Calculated properties

BiKTe₂ (R3̄m), at 300 K; r2SCAN+rVV10; 50% quantile of the κ_L-weighted phonon frequency distribution 42 cm-1; 90% quantile of the κ_L-weighted phonon frequency distribution 97 cm-1
AlInS₃ (Cmc2₁), at 300 K; r2SCAN+rVV10; 50% quantile of the κ_L-weighted phonon frequency distribution 56 cm-1; 90% quantile of the κ_L-weighted phonon frequency distribution 123 cm-1